According to r2SCAN+rVV10, ThCu2P2 in No. 164 has a total magnetic moment per atom of 0.00 μB per atom.
At the r2SCAN+rVV10 level, AgAlGeSe4 in No. 82 shows a total magnetic moment per atom of 0.00 μB per atom.
According to r²SCAN, ilmenite-type AgSbO3 has a total magnetic moment per atom of 0.00 μB per atom.
At the r²SCAN level, LiFeAlSi in F-43m shows a total magnetic moment per atom of 0.00 μB per atom.
At the r2SCAN+rVV10 level, WS3 in No. 11 shows a total magnetic moment per atom of 0.00 μB per atom.
At the r²SCAN level, CaAg in No. 63 shows a total magnetic moment per atom of 0.00 μB per atom.
According to r²SCAN, KNa2HSe2 in No. 186 has a total magnetic moment per atom of 0.00 μB per atom.
At the r²SCAN level, Cs2PbSF2 in No. 31 shows a total magnetic moment per atom of 0.00 μB per atom.
According to r²SCAN, Th2AsS in R-3m has a total magnetic moment per atom of 0.00 μB per atom.
At the vdW-DF-cx level, LuSI in R-3m shows a total magnetic moment per atom of 0.00 μB per atom.
At the r²SCAN level, Cu3VO4 in No. 8 shows a total magnetic moment per atom of 0.00 μB per atom.
According to r²SCAN, Hf3N2S in No. 187 has a total magnetic moment per atom of 0.00 μB per atom.